First-principles data

* ZnSb2 (P21/c, monoclinic): DFT (r2SCAN) incompressibility 44 GPa
* MgBeSe2 (I-42d, tetragonal): hybrid DFT (HSE06) calculated direct band gap 3.62 eV, calculated band gap in the presence of spin-orbit coupling 3.49 eV